{"compound": "Ag2CuIn", "space_group": "P4/mmm", "method": "r²SCAN", "N(E) within ~0.2 eV of E_F [states/eV per atom]": 0.276, "Fermi-surface average of v_F [10⁵ m/s]": 12.14, "free-carrier plasma energy averaged over all directions [eV]": 8.611, "Drude plasma frequency for light polarized in the basal plane [eV]": 8.755, "product of resistivity and electron mean free path, averaged over directions [10⁻¹⁶ Ω m²]": 8.833, "ρλ figure of merit for basal-plane transport [10⁻¹⁶ Ω m²]": 8.454}
{"compound": "BaSrSnGe", "space_group": "Amm2", "method": "PBEsol", "N(E) within ~0.2 eV of E_F [states/eV per atom]": 0.375, "Fermi-surface average of v_F [10⁵ m/s]": 3.989, "G_Hill [GPa]": 21.90, "E_Hill [GPa]": 54.41, "free-carrier plasma energy averaged over all directions [eV]": 2.374, "product of resistivity and electron mean free path, averaged over directions [10⁻¹⁶ Ω m²]": 41.90}